Simulation summary

Crystal, Symmetry, System, experimental value, Theory, Remark, Result
MnSe, #63, -, "MnSe (NaCl type, Fm-3m): band gap = 2.5 eV", HSE, not the ground state, calculated energy band gap 1.1 eV
SrYZn2Ga2, #164, -, -, GGA-PBEsol, -, volume 22 Å³/atom
Pb2PtO2F2, #139, -, -, GGA-PBEsol, -, volume 15 Å³/atom
NaP3O8, #12, under uniaxial strain of -1% in the [001] direction, -, HSE, -, volume 11 Å³/atom